Computed values

[r2SCAN with a full core hole] Ga2O3 in the amorphous phase, O atom (neighbours Ga at 1.82 Å (which has 4 O), Ga at 1.91 Å (5 O), Ga at 1.93 Å (5 O); 2.64 Å from the defect) at an O vacancy (charge +2; the missing O was bonded to 3 Ga; nearest metals Ga at 2.6 Å, Ga at 2.8 Å, Ga at 2.8 Å, Ga at 3.0 Å and Ga at 3.2 Å) (remark: such values missed their lab check; a learned potential made the glass): O K-edge XAS onset shift vs. the same atom in the defect-free structure = -0.38 eV, change in oxygen K-edge X-ray absorption centroid energy from that of the same atom without the defect = -0.35 eV
[LAK with a full core hole on r2SCAN geometries] amorphous phase of In-Ga-Zn-O with 1:1:4 cation stoichiometry, O atom (neighbours Ga at 1.84 Å (which has 3 O), Zn at 1.96 Å (4 O), In at 2.07 Å (6 O); 3.0 Å from the defect) at an O vacancy (charge 0; the missing O was bonded to 1 Ga and 2 Zn; nearest metals Zn at 1.5 Å, Ga at 1.6 Å, Zn at 1.8 Å, Zn at 3.4 Å and In at 3.6 Å) (remark: such values missed their lab check; a learned potential made the glass): O K-edge XAS onset shift vs. the same atom in the defect-free structure = -0.61 eV, change in oxygen K-edge X-ray absorption centroid energy from that of the same atom without the defect = 0.21 eV
[LAK with a full core hole on r2SCAN geometries] amorphous In-Ga-Zn oxide (In:Ga:Zn = 5:1:3), O atom (of a hydroxyl; neighbours Zn at 2.03 Å (which has 4 O), Zn at 2.08 Å (4 O), In at 2.28 Å (6 O); H at 0.996 Å; 1.0 Å from the defect) at interstitial H (charge +1; as a hydroxyl; nearest metals Zn at 2.3 Å, Zn at 2.6 Å, In at 2.6 Å, In at 2.6 Å and Ga at 2.8 Å) (remark: such values missed their lab check; a learned potential made the glass): O K-edge XAS onset shift vs. the same atom in the defect-free structure = 2.38 eV, change in oxygen K-edge X-ray absorption centroid energy from that of the same atom without the defect = 1.19 eV
[r2SCAN with a full core hole] InGaZnO4 in the amorphous phase, O atom (neighbours Ga at 1.93 Å (which has 5 O), Zn at 2.15 Å (4 O), In at 2.23 Å (6 O), In at 2.23 Å (4 O); 2.47 Å from the defect) at an O vacancy (charge +2; the missing O was bonded to 1 In, 1 Ga and 1 Zn; nearest metals Ga at 2.1 Å, Zn at 2.1 Å, In at 2.5 Å, Ga at 3.0 Å and Zn at 3.4 Å) (remark: such values missed their lab check; a learned potential made the glass): O K-edge XAS onset shift vs. the same atom in the defect-free structure = 0.08 eV, change in oxygen K-edge X-ray absorption centroid energy from that of the same atom without the defect = 0.00 eV
[LAK with a full core hole on r2SCAN geometries] amorphous phase of In-Ga-Zn-O with 2:1:1 cation stoichiometry, O atom (neighbours Ga at 1.89 Å (which has 4 O), In at 2.11 Å (6 O), Zn at 2.14 Å (4 O), In at 2.25 Å (6 O); 3.95 Å from the defect) at an O vacancy (charge +2; the missing O was bonded to 2 In, 1 Ga and 1 Zn; nearest metals Zn at 2.2 Å, Ga at 2.4 Å, In at 2.4 Å, In at 2.6 Å and Zn at 3.5 Å) (remark: such values missed their lab check; a learned potential made the glass): O K-edge XAS onset shift vs. the same atom in the defect-free structure = 0.20 eV, change in oxygen K-edge X-ray absorption centroid energy from that of the same atom without the defect = 0.04 eV
[r2SCAN with a full core hole] amorphous In-Ga-Zn oxide (In:Ga:Zn = 1:3:2), O atom (neighbours Ga at 1.92 Å (which has 4 O), Ga at 1.93 Å (4 O), In at 2.14 Å (5 O); 2.51 Å from the defect) at an O vacancy (charge +2; the missing O was bonded to 1 In and 3 Ga; nearest metals Ga at 2.2 Å, In at 2.3 Å, Ga at 2.5 Å, Ga at 2.6 Å and Ga at 3.0 Å) (remark: such values missed their lab check; a learned potential made the glass): O K-edge XAS onset shift vs. the same atom in the defect-free structure = -0.38 eV, change in oxygen K-edge X-ray absorption centroid energy from that of the same atom without the defect = 0.10 eV
[r2SCAN with half a core hole] amorphous phase of In-Ga-Zn-O with 5:1:6 cation stoichiometry, O atom (neighbours Zn at 1.89 Å (which has 4 O), Zn at 1.91 Å (4 O), Zn at 2.07 Å (3 O), In at 2.21 Å (7 O); 2.88 Å from the defect) at an O vacancy (charge 0; the missing O was bonded to 1 In and 3 Zn; nearest metals In at 1.5 Å, Zn at 1.5 Å, Zn at 2.4 Å, Zn at 2.9 Å and In at 3.5 Å) (remark: such values missed their lab check; a learned potential made the glass; it may ionize in a larger cell): O K-edge XAS onset shift vs. the same atom in the defect-free structure = 0.53 eV, change in oxygen K-edge X-ray absorption centroid energy from that of the same atom without the defect = 0.22 eV
[r2SCAN with a full core hole] amorphous phase of In-Ga-Zn-O with 3:1:2 cation stoichiometry, O atom (of a hydroxyl; neighbours Zn at 1.94 Å (which has 4 O), Zn at 2.11 Å (4 O), In at 2.30 Å (6 O); H at 0.975 Å; 0.98 Å from the defect) at interstitial H (charge +1; as a hydroxyl; nearest metals Zn at 2.3 Å, Zn at 2.5 Å, Zn at 2.5 Å, In at 2.6 Å and In at 2.7 Å) (remark: such values missed their lab check; a learned potential made the glass): O K-edge XAS onset shift vs. the same atom in the defect-free structure = 1.93 eV, change in oxygen K-edge X-ray absorption centroid energy from that of the same atom without the defect = 0.96 eV
[r2SCAN with half a core hole] non-crystalline In-Zn oxide of metal composition In:Zn = 1:1, O atom (of a hydroxyl; neighbours In at 2.15 Å (which has 6 O), In at 2.24 Å (5 O), In at 2.36 Å (6 O); H at 1.065 Å; 1.06 Å from the defect) at interstitial H (charge +1; as a hydroxyl; nearest metals In at 2.6 Å, In at 2.6 Å, In at 2.7 Å, In at 2.8 Å and In at 2.8 Å) (remark: such values missed their lab check; a learned potential made the glass; includes a lasting rearrangement of the glass): O K-edge XAS onset shift vs. the same atom in the defect-free structure = 1.00 eV, change in oxygen K-edge X-ray absorption centroid energy from that of the same atom without the defect = 1.10 eV
[r2SCAN with half a core hole] amorphous phase of In-Ga-Zn-O with 4:1:1 cation stoichiometry, O atom (neighbours In at 2.06 Å (which has 5 O), In at 2.10 Å (5 O), In at 2.13 Å (5 O); 2.61 Å from the defect) at an O vacancy (charge 0; the missing O was bonded to 2 In and 2 Ga; nearest metals Ga at 1.5 Å, Ga at 1.7 Å, In at 2.3 Å, In at 2.4 Å and Ga at 3.4 Å) (remark: such values missed their lab check; a learned potential made the glass; the structure isn't a minimum in HSE06): O K-edge XAS onset shift vs. the same atom in the defect-free structure = -0.27 eV, change in oxygen K-edge X-ray absorption centroid energy from that of the same atom without the defect = -0.18 eV
[r2SCAN with a full core hole] amorphous phase of In-Ga-Zn-O with 1:3:6 cation stoichiometry, O atom (neighbours Ga at 1.90 Å (which has 3 O), Ga at 1.90 Å (4 O), Zn at 2.01 Å (4 O); 2.37 Å from the defect) at an O vacancy (charge 0; the missing O was bonded to 1 Ga and 3 Zn; nearest metals Zn at 2.1 Å, Zn at 2.1 Å, Zn at 2.5 Å, Ga at 2.6 Å and Ga at 3.1 Å) (remark: such values missed their lab check; a learned potential made the glass): O K-edge XAS onset shift vs. the same atom in the defect-free structure = 0.29 eV, change in oxygen K-edge X-ray absorption centroid energy from that of the same atom without the defect = -0.23 eV
[LAK with a full core hole on r2SCAN geometries] amorphous phase of In-Ga-Zn-O with 2:1:2 cation stoichiometry, O atom (of a hydroxyl; neighbours Zn at 2.09 Å (which has 4 O), In at 2.19 Å (6 O), In at 2.20 Å (6 O); H at 0.998 Å; 1.0 Å from the defect) at interstitial H (charge +1; as a hydroxyl; nearest metals In at 2.6 Å, Zn at 2.7 Å, In at 2.7 Å, In at 2.7 Å and In at 2.8 Å) (remark: such values missed their lab check; a learned potential made the glass): O K-edge XAS onset shift vs. the same atom in the defect-free structure = 2.35 eV, change in oxygen K-edge X-ray absorption centroid energy from that of the same atom without the defect = 1.28 eV
[r2SCAN with a full core hole] amorphous phase of In-Ga-Zn-O with 1:2:1 cation stoichiometry, O atom (neighbours Ga at 1.83 Å (which has 4 O), Ga at 1.85 Å (4 O), Zn at 1.99 Å (4 O); 3.11 Å from the defect) at an O vacancy (charge +2; the missing O was bonded to 3 Ga; nearest metals Ga at 2.5 Å, Ga at 2.6 Å, Ga at 2.8 Å, Zn at 3.5 Å and Ga at 3.6 Å) (remark: such values missed their lab check; a learned potential made the glass; includes a lasting rearrangement of the glass): O K-edge XAS onset shift vs. the same atom in the defect-free structure = -0.43 eV, change in oxygen K-edge X-ray absorption centroid energy from that of the same atom without the defect = -0.23 eV